First-principles data

compound; system; method; remark; thermodynamic transition level ε(0/-1) relative to the valence band maximum of amorphous Hf0.5Zr0.5O2 [eV]
near-interfacial V_O defect with one H atom added, a-Hf0.5Zr0.5O2 on a-SiO2; 0.3 Å into the amorphous Hf0.5Zr0.5O2 from interface 1; TASK; "one site in one model; a metastable level in HSE06; includes a wider rearrangement of the stack; its depth differs with its charge; the same calculation in HSE06 missed its lab check"; 2.75